Task: estimate the r²SCAN result for MoTa4C4 [I4/m, no. 87].
Answer: bulk modulus B 292 GPa

Q: What does r²SCAN give for Mo2W5V5 [C2/m, no. 12]?
A: The reflectance at a wavelength of 450 nm is 57 %, the reflectance at a wavelength of 550 nm is 56 %, the reflectance at a wavelength of 633 nm is 58 % and the reflectance at a wavelength of 650 nm is 59 %.

Task: estimate the r²SCAN result for Fe4ZrB2 [P42/mnm, no. 136].
Answer: stiffness coefficient c11 312 GPa, stiffness coefficient c12 84.6 GPa, stiffness coefficient c13 143 GPa, stiffness coefficient c33 312 GPa, stiffness coefficient c44 132 GPa and stiffness coefficient c66 110 GPa

Task: estimate the r2SCAN shifted to the HSE06 gap result for Rb2TlAlO4 [I-4].
Answer: photon energy at which the direct absorption coefficient reaches 1 μm⁻¹ 3.54 eV, calculated absorption threshold measured from the band-gap energy 0.22 eV, photon energy at which the direct absorption coefficient reaches 10 μm⁻¹ 3.99 eV, direct absorption coefficient at 589 nm 0.00 per μm and photovoltaic efficiency limit of a 0.5 μm film from direct optical transitions 1.0 %

Q: What does r²SCAN give for Ga2WNb2 [P4/mbm, no. 127]?
A: The unscreened Drude plasma frequency ħω_p is 2.77 eV, the lowest principal unscreened plasma frequency is 2.46 eV, the lowest bulk plasmon energy is 19.75 eV, the α_s (opaque sample) is 44 %, the daylight transmission at 10 nm thickness is 22 % and the spectral width of the hyperbolic regime is 0.00 eV.

Q: What does r²SCAN give for Al2Cu3Zr3 [P63/mcm, no. 193]?
A: The average net Bader charge per Zr atom is 1.15 e, the average net Bader charge per Cu atom is -1.57 e and the average net Bader charge per Al atom is 0.63 e.

Q: What does r2SCAN shifted to the HSE06 gap give for TmNaGe2O6 [C2/c, no. 15] (remark: 4f levels left out)?
A: The photon energy at which the direct absorption coefficient reaches 1 μm⁻¹ is 5.68 eV, the calculated absorption threshold measured from the band-gap energy is 0.25 eV, the photon energy at which the direct absorption coefficient reaches 10 μm⁻¹ is 6.37 eV, the direct absorption coefficient at 589 nm is 0.00 per μm and the photovoltaic efficiency limit of a 0.5 μm film from direct optical transitions is 0.0 %.

Q: What does r²SCAN give for Ga8InAg6 [R-3, no. 148]?
A: The reflectance at a wavelength of 450 nm is 78 %, the reflectance at a wavelength of 550 nm is 78 %, the reflectance at a wavelength of 633 nm is 78 % and the reflectance at a wavelength of 650 nm is 78 %.